HSE06 hybrid DFT predicts that Ga_Si near the a-SiO2/a-InGaZnO4 interface (model 2) (within a-SiO2, 2.8 Å beyond interface 1, first shell of 4 O) (remark: one site in one model; involves a charge at which the stack's own anions bond to each other; this method missed its lab check) has a transition level above valence band of amorphous InGaZnO4 (+1/-1) of 0.72 eV, a transition level below conduction band of amorphous InGaZnO4 (+1/-1) of 1.90 eV, a transition level above valence band of amorphous SiO2 (+1/-1) of 2.04 eV and a transition level below conduction band of amorphous SiO2 (+1/-1) of 5.43 eV.